Calculations on Ta2 Zn1 [Fmmm, no. 69] with OFR2 yield a N(E) within ~0.2 eV of E_F of 0.757 states/eV per atom and a mean carrier speed at the Fermi energy of 4.427 10⁵ m/s.
With DFT-PBEsol, we obtain for Pd3Ag2Sb [Cmmm] (remark: doubtful: it relaxed to a cell whose proportions differ from the given one's by over 8%) a N(E) within ~0.2 eV of E_F of 0.414 states/eV per atom, an isotropic shear modulus μ (Hill approximation) of 38.75 GPa, a Young's modulus (Voigt–Reuss–Hill average) of 106.9 GPa, a Hill-averaged Poisson ratio of 0.380, a longitudinal wave speed c_L in a polycrystal of 4.225 km/s and a transverse sound velocity v_t of the polycrystalline aggregate of 1.861 km/s.
With r2SCAN+D3(BJ), we obtain for 1T-NbSe2 [P-3m1, no. 164] (-1.2% uniaxial strain along [1-100]) a N(E) within ~0.2 eV of E_F of 0.573 states/eV per atom, a mean carrier speed at the Fermi energy of 4.738 10⁵ m/s, a strain energy of 1.144 meV/atom and a uniaxial stress (tension positive) of -1.490 GPa.
Calculations on Ru2Te3 [R-3] with DFT-r2SCAN yield a N(E) within ~0.2 eV of E_F of 0.726 states/eV per atom.
With DFT-r2SCAN, we obtain for Co2 Ga3 [P-3m1, no. 164] (-1% uniaxial strain along [0001]) a N(E) within ~0.2 eV of E_F of 0.801 states/eV per atom, a strain energy of 1.449 meV/atom and a uniaxial stress (tension positive) of -3.215 GPa.
With r2SCAN-L, we obtain for V2Si [I4/mmm] a N(E) within ~0.2 eV of E_F of 0.553 states/eV per atom and a mean carrier speed at the Fermi energy of 3.357 10⁵ m/s.
With DFT (LDA), we obtain for Al5N2P2Sb [I-4m2] (remark: doubtful) a N(E) within ~0.2 eV of E_F of 0.158 states/eV per atom.
Calculations on Pt4 Sc5 Si1 [P4/mmm, no. 123] with vdW-DF (remark: doubtful) yield a N(E) within ~0.2 eV of E_F of 0.566 states/eV per atom.
With optB86b-vdW, we obtain for Pt2Si [P63/mmc] a N(E) within ~0.2 eV of E_F of 0.378 states/eV per atom.
With DFT-HSE06, we obtain for InSnP [I4mm] a N(E) within ~0.2 eV of E_F of 0.369 states/eV per atom and a mean carrier speed at the Fermi energy of 11.44 10⁵ m/s.
With r2SCAN-L, we obtain for Al1 As2 B4 Sb3 [R3m, no. 160] a N(E) within ~0.2 eV of E_F of 0.167 states/eV per atom.
With DFT-PBEsol, we obtain for Bi1 Nb2 S6 [C2/m, no. 12] (-1.5% biaxial strain in the (001) plane) a N(E) within ~0.2 eV of E_F of 0.273 states/eV per atom, a strain energy of 4.489 meV/atom and an average in-plane stress (tensile positive) of -1.882 GPa.